Simulation summary

r²SCAN predicts that Si substituting for Cu at the Σ5 (310)[001] symmetric tilt grain boundary in fcc Cu (one Si atom per 0.20 nm² of boundary, pulled along its normal at 0 K with the lateral lattice held, 40-site bicrystal 3.6 Å across at its narrowest with boundaries 12 Å apart) (remark: not checked against measurements; usually a few % past an instability) has an ideal tensile strength (maximum normal stress) of 15.0 GPa. RPBE gives ruthenium (Fm-3m) (constant hydrostatic P = 8 GPa, tension ∥ [111], other σij relaxed, σ and ε referenced to the state under P alone) (remark: not checked against measurements; in r2SCAN an instability sets in before the peak) an ideal tensile strength (first maximum of the true stress) of 52.9 GPa and an engineering strain corresponding to the ideal tensile strength of 20 %. GGA-PBEsol gives an ordered alloy with Rh on 1 of 16 Mo sites in Mo (Im-3m) (neutral Mo15Rh cell of symmetry Pm-3m, in tension along [100], other stresses relaxed) (remark: not checked against measurements; earlier instabilities weren't tested) an ideal tensile strength (first maximum of the true stress) of 23.5 GPa, an engineering strain corresponding to the ideal tensile strength of 11.2 % and a relative change in theoretical tensile strength σth vs. the pure host of -22.1 %. RPBE gives aluminum arsenide (F-43m) (tensile axis [100], superimposed isotropic tension held at 2 GPa, remaining stresses relaxed, with the hydrostatically expanded crystal as the stress and strain reference) (remark: not checked against measurements) an ideal tensile strength (first maximum of the true stress) of 18.8 GPa and an engineering strain corresponding to the ideal tensile strength of 35 %. GGA-PBEsol gives cobalt monosilicide (P2_13) (B20 structure, uniaxial tension along [111]) (remark: the same calculation in r2SCAN missed its lab check) an ideal tensile strength (first maximum of the true stress) of 32.8 GPa. r²SCAN gives gallium antimonide (F-43m) (tensile axis [100], superimposed isotropic tension held at 2 GPa, remaining stresses relaxed, with the hydrostatically expanded crystal as the stress and strain reference) (remark: not checked against measurements) an ideal tensile strength (first maximum of the true stress) of 12.0 GPa and an engineering strain corresponding to the ideal tensile strength of 30 %. GGA-PBEsol predicts that BN (P63mc) (wurtzite structure, in tension along [10-10], other stresses relaxed) (remark: the same calculation in r2SCAN missed its lab check) has an ideal tensile strength (first maximum of the true stress) of 72.0 GPa. GGA-PBEsol gives gallium nitride (F-43m) (under uniaxial tension along [111], all other stress components relaxed) (remark: the same calculation in r2SCAN missed its lab check) an ideal tensile strength (first maximum of the true stress) of 33.6 GPa. GGA-PBEsol gives CuPd (Pm-3m) (under uniaxial tension along [100], all other stress components relaxed) (remark: the same calculation in r2SCAN missed its lab check; in r2SCAN an instability sets in before the peak) an ideal tensile strength (first maximum of the true stress) of 1.58 GPa. HSE06 on r2SCAN geometries predicts that zinc telluride (F-43m) (under uniaxial tension along [100], all other stress components relaxed) (remark: the same calculation in r2SCAN missed its lab check; in r2SCAN an instability sets in before the peak) has an ideal tensile strength estimated at the r2SCAN peak strain of 19.3 GPa. HSE06 on r2SCAN geometries predicts that cadmium selenide (P6_3mc) (WZ, [0001] tension, other σij = 0) (remark: the same calculation in r2SCAN missed its lab check) has an ideal tensile strength estimated at the r2SCAN peak strain of 8.07 GPa. r²SCAN gives vanadium disilicide (P6_222) (C40-type structure, tensile axis [0001], uniaxial stress state) (remark: this method missed its lab check; run without spin, though a magnetic state lies lower at the highest stress) an ideal tensile strength (first maximum of the true stress) of 37.8 GPa and an ideal strength to Young's modulus ratio of 0.086. RPBE predicts that AlNTi2 (P6_3/mmc) (MAX-phase structure under uniaxial tensile stress along [2-1-10], lateral and shear stresses relaxed to zero) (remark: the same calculation in r2SCAN missed its lab check; in r2SCAN an instability sets in before the peak) has an ideal tensile strength (first maximum of the true stress) of 30.4 GPa. r2SCAN+rVV10 gives phosphorus (Cmce) (black-phosphorus type, lattice parameters a < c < b, tensile strain along [010] with other stresses relaxed) (remark: this method missed its lab check; in r2SCAN+rVV10 an instability sets in before the peak) an ideal tensile strength (first maximum of the true stress) of 2.14 GPa and an ideal strength to Young's modulus ratio of 0.046. RPBE gives gallium oxide (R-3c) (corundum-type, [2-1-10] tensile loading, remaining stresses kept at zero) (remark: the same calculation in r2SCAN missed its lab check; in r2SCAN an instability sets in before the peak) an ideal tensile strength (first maximum of the true stress) of 17.6 GPa. RPBE gives tin dioxide (P4_2/mnm) (rutile-type, [110] uniaxial tension, all other stress components relaxed) (remark: the same calculation in r2SCAN missed its lab check; in r2SCAN an instability sets in before the peak) an ideal tensile strength (first maximum of the true stress) of 17.8 GPa.